DFT results

According to HSE, a Cu_Pb center (site 2 of 2) in lead(II,IV) oxide [Pbam] (sublattice concentration 1/12) has an a of 7.190 angstrom, a b-axis lattice constant of 9.817 angstrom, a unit-cell parameter c of 3.448 angstrom, an average bond length at the dopant site (6 nearest neighbors) of 2.333 angstrom and a ΔV/V (per-atom volumes) of -0.511 %.
At the r²SCAN level, Cd substituting for In in Ag5InSn2 [I4/mmm] (1 in 4) shows an a of 6.088 angstrom, a unit-cell parameter c of 8.544 angstrom, an average bond length at the dopant site (12 nearest neighbors) of 3.018 angstrom and a ΔV/V (per-atom volumes) of -0.472 %.
According to HSE, an As_N center in Ba3 N2 O12 Si6 [P-3] (sublattice concentration 1/4) has an a of 7.691 angstrom, a unit-cell parameter c of 6.554 angstrom, an average bond length at the dopant site (3 nearest neighbors) of 2.191 angstrom and a ΔV/V (per-atom volumes) of 4.965 %.
At the HSE level, As1 Ca1 S1 Y1 [R3m] shows an a of 4.088 angstrom, a unit-cell parameter c of 20.09 angstrom, a mass per unit volume of 4.043 g/cm³, a mean nearest-neighbour distance of 2.867 angstrom and an average bond length from As to its 6 closest atoms of 2.882 angstrom.
At the GGA-PBEsol level, an Al_Mn center in Heusler Co2MnGa (sublattice concentration 1/8) shows an a of 5.637 angstrom, an average bond length at the dopant site (8 nearest neighbors) of 2.448 angstrom and a ΔV/V (per-atom volumes) of 0.220 %.
At the r²SCAN level, tin carbide [R-3m] shows an a of 3.555 angstrom, a unit-cell parameter c of 18.28 angstrom, a mass per unit volume of 6.507 g/cm³, a mean nearest-neighbour distance of 1.888 angstrom and a smallest interatomic separation of 1.558 angstrom.
At the HSE level, a Cr_Mn center in lithium permanganate [Cmcm] (x_Cr = 25%) shows an a of 5.496 angstrom, a b-axis lattice constant of 8.466 angstrom, a unit-cell parameter c of 6.596 angstrom, an average bond length at the dopant site (4 nearest neighbors) of 1.632 angstrom and a ΔV/V (per-atom volumes) of 2.056 %.
According to r²SCAN, Mo5 Ta6 W1 [Immm] has an a of 4.558 angstrom, a b-axis lattice constant of 6.439 angstrom, a unit-cell parameter c of 13.62 angstrom, a mass per unit volume of 14.53 g/cm³, a mean nearest-neighbour distance of 2.780 angstrom and a smallest interatomic separation of 2.779 angstrom.